Relaxed structures from a DFT study of InMe3 adsorbed on amorphous Ta2O5 with 4.7 OH per nm²

They can include metastable forms and reference structures, such as a clean host or a free molecule. Learned potentials proposed many of the starting structures, and made any amorphous part.

A slab (C3H21InO66Ta24), relaxed in r2SCAN+rVV10 with the first 49 atoms held:
115
Lattice="11.1278 0 0 -0.443 11.4116 0 0 0 33" pbc="T T F"
H 3.724 9.519 5
H 2.882 7.387 5.176
O 2.842 9.295 5.318
O 2.924 6.495 5.567
H 0.595 9.244 5.573
H 1.855 0.684 6.546
O 0.745 9.534 6.479
H 6.773 5.905 6.679
O 9.882 7.999 6.74
O 7.698 6.181 6.752
O 4.599 10.291 6.785
O 2.536 0.328 7.125
O 4.84 5.154 7.054
Ta 2.679 9.712 7.248
Ta 3.183 6.081 7.387
O 7.596 0.341 7.471
O 9.711 10.951 7.577
H 5.228 4.593 7.747
O 1.61 5.16 7.701
O 10.525 2.332 7.774
O 10.202 5.142 7.752
Ta 9.133 6.652 7.841
O 3.209 7.957 7.753
Ta 5.841 0.005 8.033
O 1.934 2.64 7.963
Ta 10.502 9.309 8.037
O 4.866 1.625 8.154
Ta 9.224 1.087 8.33
Ta 0.371 3.85 8.551
O 7.918 2.576 8.663
O 1.227 9.525 8.707
Ta 3.028 1.444 8.814
O 8.508 8.423 8.819
O 3.427 10.754 8.916
O -0.254 7.551 9.128
O 3.652 5.793 9.381
O 8.093 5.995 9.474
O 5.946 4.169 9.618
O 5.814 10.594 9.649
Ta 7.89 4.029 9.814
O 9.86 3.814 9.904
O 9.649 0.663 10.041
O 5.704 8.032 9.97
O 10.435 9.963 10.014
O 1.763 1.004 10.234
O 3.557 2.826 10.165
O 1.224 3.877 10.188
Ta 7.494 7.897 10.373
O 2.809 8.551 10.393
Ta 4.335 4.611 10.55
Ta 0.804 8.451 10.547
Ta 4.366 9.522 10.557
Ta -0.213 11.41 11.229
O 1.333 6.781 11.464
O 7.679 9.402 11.486
O 3.818 11.203 11.527
O -0.059 2.021 11.602
O 7.958 3.508 11.572
Ta 1.914 2.736 11.715
O 1.025 9.988 11.695
O 10.292 8.043 11.754
O 2.914 4.641 11.947
O 5.402 5.497 11.876
O 9.927 5.399 12.044
O 7.725 6.838 12.021
Ta 9.952 3.553 12.056
O 4.802 8.924 12.283
O 1.677 0.863 12.743
O 3.534 2.368 12.748
O 9.741 10.994 12.674
O 0.77 3.937 12.834
Ta 1.737 5.858 13.027
Ta 3.554 0.435 13.088
Ta 9.642 7.003 13.129
O 7.438 0.277 13.167
Ta 8.153 10.182 13.183
Ta 6.532 5.864 13.343
O 9.276 3.137 13.749
O 2.903 7.26 13.652
O 0.166 6.528 13.979
O 8.739 8.514 13.995
O 3.082 10.141 14.048
Ta 4.167 8.582 14.082
O 6.39 4.212 14.224
O 8.355 5.743 14.232
O 5.019 0.897 14.319
H 3.162 4.096 14.291
O 5.576 7.076 14.298
O 6.11 9.665 14.371
O 2.591 4.795 14.647
Ta 6.721 0.464 14.975
H 6.447 9.158 15.121
H 1.431 1.667 15.2
Ta 8.098 3.859 15.154
H 10.808 4.365 15.197
O 8.227 10.937 15.157
O 7.484 2.083 15.558
H 3.077 1.763 15.905
H 8.487 10.37 15.888
C 2.012 1.923 16.089
C 10.19 4.16 16.076
O 4.208 8.63 16.052
H 10.354 3.157 16.491
In 1.694 4.006 16.472
H 4.539 7.849 16.505
O 5.732 11.083 16.621
H 5.169 10.293 16.686
O 7.531 4.572 16.835
H 10.247 4.942 16.831
H 1.699 1.289 16.916
H 1.604 6.596 17.12
H 8.029 4.915 17.575
C 1.865 5.727 17.725
H 2.893 5.831 18.072
H 1.203 5.669 18.588

A slab (C3H21InO66Ta24), relaxed in r2SCAN+rVV10 with the first 49 atoms held:
115
Lattice="11.1278 0 0 -0.443 11.4116 0 0 0 33" pbc="T T F"
H 3.724 9.519 5
H 2.882 7.387 5.176
O 2.842 9.295 5.318
O 2.924 6.495 5.567
H 0.595 9.244 5.573
H 1.855 0.684 6.546
O 0.745 9.534 6.479
H 6.773 5.905 6.679
O 9.882 7.999 6.74
O 7.698 6.181 6.752
O 4.599 10.291 6.785
O 2.536 0.328 7.125
O 4.84 5.154 7.054
Ta 2.679 9.712 7.248
Ta 3.183 6.081 7.387
O 7.596 0.341 7.471
O 9.711 10.951 7.577
H 5.228 4.593 7.747
O 1.61 5.16 7.701
O 10.525 2.332 7.774
O 10.202 5.142 7.752
Ta 9.133 6.652 7.841
O 3.209 7.957 7.753
Ta 5.841 0.005 8.033
O 1.934 2.64 7.963
Ta 10.502 9.309 8.037
O 4.866 1.625 8.154
Ta 9.224 1.087 8.33
Ta 0.371 3.85 8.551
O 7.918 2.576 8.663
O 1.227 9.525 8.707
Ta 3.028 1.444 8.814
O 8.508 8.423 8.819
O 3.427 10.754 8.916
O -0.254 7.551 9.128
O 3.652 5.793 9.381
O 8.093 5.995 9.474
O 5.946 4.169 9.618
O 5.814 10.594 9.649
Ta 7.89 4.029 9.814
O 9.86 3.814 9.904
O 9.649 0.663 10.041
O 5.704 8.032 9.97
O 10.435 9.963 10.014
O 1.763 1.004 10.234
O 3.557 2.826 10.165
O 1.224 3.877 10.188
Ta 7.494 7.897 10.373
O 2.809 8.551 10.393
Ta 0.806 8.437 10.547
Ta 4.325 4.609 10.551
Ta 4.369 9.526 10.616
Ta 0.237 0.002 11.213
O 1.234 6.757 11.409
O 7.726 9.406 11.458
O -0.053 2.042 11.55
O 8.009 3.513 11.592
O 3.725 11.158 11.567
Ta 1.955 2.707 11.709
O 10.221 8.095 11.73
O 0.996 9.984 11.717
O 5.374 5.496 11.89
Ta 10.027 3.59 11.991
O 2.92 4.593 11.956
O 9.985 5.428 11.978
O 7.697 6.818 11.993
O 4.851 8.986 12.351
O 3.585 2.261 12.64
O 1.607 0.878 12.738
O 9.732 11.11 12.7
O 0.801 3.91 12.861
Ta 1.696 5.809 12.995
Ta 3.442 0.374 13.138
Ta 9.64 7.008 13.087
O 2.987 7.2 13.24
Ta 8.229 10.149 13.153
O 6.768 11.31 13.223
Ta 6.492 5.93 13.328
O 9.407 3.2 13.781
O 0.133 6.628 13.93
O 8.652 8.468 13.973
O 2.893 10.042 14.041
O 8.337 5.675 14.133
Ta 4.007 8.521 14.092
O 6.282 4.297 14.314
O 5.653 7.215 14.267
O 4.902 0.754 14.401
O 2.377 5.284 14.814
H 3.018 2.148 14.856
Ta 8.023 3.777 14.915
Ta 6.577 0.324 15.059
O 5.487 9.668 15.065
O 7.393 2.016 15.236
H 2.8 6.056 15.244
O 8.047 10.743 15.169
H 1.337 1.664 15.288
H 6.172 9.06 15.367
C 2.321 1.936 15.666
O 3.481 7.766 15.813
H 8.44 10.283 15.914
H 2.722 1.16 16.317
H -0.141 5.04 16.454
In 2.275 3.898 16.64
H 4.002 7.467 16.561
O 8.441 4.282 16.653
H 4.721 5.117 16.688
O 6.344 0.12 16.949
H 9.314 4.46 17.055
C 0.282 4.519 17.319
H 5.473 10.809 17.41
C 4.062 4.805 17.503
H 10.846 3.616 17.566
H 4.62 4.111 18.132
H 3.798 5.674 18.112
H 0.3 5.193 18.175

A slab (C3H21InO66Ta24), relaxed in r2SCAN+rVV10 with the first 49 atoms held:
115
Lattice="11.1278 0 0 -0.443 11.4116 0 0 0 33" pbc="T T F"
H 3.724 9.519 5
H 2.882 7.387 5.176
O 2.842 9.295 5.318
O 2.924 6.495 5.567
H 0.595 9.244 5.573
H 1.855 0.684 6.546
O 0.745 9.534 6.479
H 6.773 5.905 6.679
O 9.882 7.999 6.74
O 7.698 6.181 6.752
O 4.599 10.291 6.785
O 2.536 0.328 7.125
O 4.84 5.154 7.054
Ta 2.679 9.712 7.248
Ta 3.183 6.081 7.387
O 7.596 0.341 7.471
O 9.711 10.951 7.577
H 5.228 4.593 7.747
O 1.61 5.16 7.701
O 10.525 2.332 7.774
O 10.202 5.142 7.752
Ta 9.133 6.652 7.841
O 3.209 7.957 7.753
Ta 5.841 0.005 8.033
O 1.934 2.64 7.963
Ta 10.502 9.309 8.037
O 4.866 1.625 8.154
Ta 9.224 1.087 8.33
Ta 0.371 3.85 8.551
O 7.918 2.576 8.663
O 1.227 9.525 8.707
Ta 3.028 1.444 8.814
O 8.508 8.423 8.819
O 3.427 10.754 8.916
O -0.254 7.551 9.128
O 3.652 5.793 9.381
O 8.093 5.995 9.474
O 5.946 4.169 9.618
O 5.814 10.594 9.649
Ta 7.89 4.029 9.814
O 9.86 3.814 9.904
O 9.649 0.663 10.041
O 5.704 8.032 9.97
O 10.435 9.963 10.014
O 1.763 1.004 10.234
O 3.557 2.826 10.165
O 1.224 3.877 10.188
Ta 7.494 7.897 10.373
O 2.809 8.551 10.393
Ta 0.803 8.433 10.548
Ta 4.328 4.613 10.551
Ta 4.374 9.516 10.595
Ta -0.224 11.409 11.227
O 1.229 6.763 11.412
O 7.707 9.401 11.469
O 3.755 11.174 11.521
O -0.044 2.035 11.556
O 8.009 3.516 11.591
Ta 1.954 2.707 11.713
O 10.214 8.095 11.719
O 0.991 9.989 11.722
O 5.374 5.53 11.871
Ta 10.037 3.593 11.988
O 2.932 4.58 11.963
O 9.976 5.431 11.985
O 7.709 6.818 11.985
O 4.842 8.994 12.34
O 3.568 2.243 12.662
O 9.67 11.116 12.689
O 1.6 0.865 12.778
O 0.8 3.92 12.844
Ta 1.733 5.822 13.006
Ta 3.442 0.339 13.086
Ta 9.653 7.013 13.086
O 3.082 7.131 13.207
Ta 8.174 10.145 13.177
Ta 6.498 5.955 13.31
O 6.638 11.219 13.258
O 9.421 3.187 13.768
O 0.151 6.652 13.916
O 8.658 8.478 13.968
O 2.876 10.003 13.985
O 8.331 5.678 14.131
Ta 4.028 8.512 14.083
O 5.702 7.271 14.243
O 6.277 4.298 14.255
O 4.764 0.745 14.478
O 2.326 5.334 14.84
Ta 8.002 3.767 14.863
Ta 6.482 0.328 15.086
O 7.327 2.013 15.128
O 5.341 9.668 15.204
O 7.953 10.737 15.188
H 1.778 4.83 15.448
H 2.965 6.776 15.553
H 5.971 9.1 15.664
O 3.418 7.639 15.754
H 8.382 10.341 15.95
O 8.523 4.194 16.606
H 5.827 5.235 16.774
H 6.808 6.73 16.824
O 6.331 0.232 16.967
H 7.99 4.794 17.157
C 6.098 6.107 17.373
H 5.495 11.011 17.584
H 3.988 9.88 17.827
H 1.618 6.332 17.95
In 4.223 7.172 17.861
H 2.675 4.906 18.016
H 6.549 5.78 18.316
C 2.529 5.921 18.391
C 4.492 9.229 18.546
H 5.559 9.459 18.606
H 2.384 5.866 19.471
H 4.055 9.407 19.528

A slab (C3H21InO66Ta24), relaxed in r2SCAN+rVV10 with the first 49 atoms held:
115
Lattice="11.1278 0 0 -0.443 11.4116 0 0 0 33" pbc="T T F"
H 3.724 9.519 5
H 2.882 7.387 5.176
O 2.842 9.295 5.318
O 2.924 6.495 5.567
H 0.595 9.244 5.573
H 1.855 0.684 6.546
O 0.745 9.534 6.479
H 6.773 5.905 6.679
O 9.882 7.999 6.74
O 7.698 6.181 6.752
O 4.599 10.291 6.785
O 2.536 0.328 7.125
O 4.84 5.154 7.054
Ta 2.679 9.712 7.248
Ta 3.183 6.081 7.387
O 7.596 0.341 7.471
O 9.711 10.951 7.577
H 5.228 4.593 7.747
O 1.61 5.16 7.701
O 10.525 2.332 7.774
O 10.202 5.142 7.752
Ta 9.133 6.652 7.841
O 3.209 7.957 7.753
Ta 5.841 0.005 8.033
O 1.934 2.64 7.963
Ta 10.502 9.309 8.037
O 4.866 1.625 8.154
Ta 9.224 1.087 8.33
Ta 0.371 3.85 8.551
O 7.918 2.576 8.663
O 1.227 9.525 8.707
Ta 3.028 1.444 8.814
O 8.508 8.423 8.819
O 3.427 10.754 8.916
O -0.254 7.551 9.128
O 3.652 5.793 9.381
O 8.093 5.995 9.474
O 5.946 4.169 9.618
O 5.814 10.594 9.649
Ta 7.89 4.029 9.814
O 9.86 3.814 9.904
O 9.649 0.663 10.041
O 5.704 8.032 9.97
O 10.435 9.963 10.014
O 1.763 1.004 10.234
O 3.557 2.826 10.165
O 1.224 3.877 10.188
Ta 7.494 7.897 10.373
O 2.809 8.551 10.393
Ta 4.326 4.609 10.547
Ta 0.818 8.432 10.542
Ta 4.371 9.525 10.618
Ta -0.192 11.409 11.207
O 1.268 6.729 11.377
O 7.735 9.404 11.464
O 3.77 11.229 11.535
O -0.06 2.031 11.563
O 8.001 3.505 11.585
Ta 1.929 2.729 11.713
O 1.019 9.989 11.7
O 10.278 8.091 11.77
O 2.9 4.628 11.906
O 5.376 5.484 11.904
Ta 10.025 3.598 11.985
O 9.938 5.444 11.972
O 7.698 6.841 12.013
O 4.794 8.997 12.352
O 1.647 0.887 12.733
O 9.761 11.089 12.701
O 3.537 2.365 12.75
O 0.765 3.936 12.808
Ta 1.731 5.86 12.997
Ta 3.504 0.434 13.106
Ta 9.654 7.001 13.105
Ta 8.241 10.164 13.158
O 6.826 11.39 13.207
Ta 6.478 5.954 13.342
O 2.878 7.306 13.385
O 9.399 3.236 13.779
O 0.158 6.542 13.957
O 8.679 8.48 13.975
O 2.927 10.157 14.072
H 3.274 4.201 14.21
O 8.332 5.714 14.159
Ta 3.997 8.603 14.177
O 6.29 4.324 14.338
O 5.577 7.211 14.259
O 4.955 0.839 14.372
O 2.693 4.909 14.528
Ta 8.045 3.82 14.939
Ta 6.623 0.377 15.043
O 5.588 9.723 14.958
O 8.096 10.797 15.16
H 1.701 2.014 15.276
O 7.425 2.066 15.301
H 6.123 9.138 15.504
H 3.375 1.798 15.876
H 8.475 10.328 15.907
O 3.576 8.075 15.952
C 2.368 2.124 16.137
H -0.111 5.036 16.087
H 3.64 7.231 16.413
In 2.386 4.241 16.692
O 8.532 4.33 16.66
H 4.826 5.515 16.704
O 6.322 0.102 16.91
H 1.996 1.483 16.937
H 9.388 4.688 16.964
C 0.386 5.066 17.059
H 0.382 6.089 17.432
H 5.39 10.817 17.352
C 4.158 5.219 17.518
H -0.106 4.405 17.78
H 4.716 4.524 18.149
H 3.924 6.093 18.133

The free adsorbate (C3H9In), relaxed in r2SCAN+rVV10:
13
C3H9In
In 0.009 -0.003 -0.001
C 1.08 -1.837 -0.439
H 2.137 -1.642 -0.621
H 0.655 -2.351 -1.301
H 1.009 -2.507 0.421
C 0.986 1.615 1.063
H 0.895 2.545 0.499
H 2.041 1.41 1.235
H 0.499 1.771 2.027
C -2.057 0.218 -0.625
H -2.083 0.599 -1.649
H -2.576 -0.74 -0.615
H -2.594 0.923 0.008
